| Crystal | Case | Method | Remark | Binding energy of H relative to interstitial H at 6.3 Å into the amorphous In<sub>3</sub>GaZn<sub>2</sub>O<sub>8</sub>, positive for bound, E<sub>F</sub> at the a-In<sub>3</sub>GaZn<sub>2</sub>O<sub>8</sub> VBM [eV] | E<sub>b</sub> (positive if bound) vs. interstitial H 6.3 Å into amorphous In<sub>3</sub>GaZn<sub>2</sub>O<sub>8</sub>, E<sub>F</sub> at mid-gap of amorphous In<sub>3</sub>GaZn<sub>2</sub>O<sub>8</sub> [eV] | E<sub>B</sub>, positive when bound, relative to interstitial H 6.3 Å deep in amorphous In<sub>3</sub>GaZn<sub>2</sub>O<sub>8</sub>, E<sub>F</sub> = E<sub>CBM</sub> of amorphous In<sub>3</sub>GaZn<sub>2</sub>O<sub>8</sub> [eV] |
|---|---|---|---|---|---|---|
| near-interface W_In plus H in an a-HfO<sub>2</sub>/a-In<sub>3</sub>GaZn<sub>2</sub>O<sub>8</sub> stack | at a depth of 3.0 Å in amorphous In<sub>3</sub>GaZn<sub>2</sub>O<sub>8</sub> from interface 1 | HSE06 | one site in one model; the passivant doesn't stay bonded at the defect; not checked against measurements | -0.30 | -0.30 | -0.57 |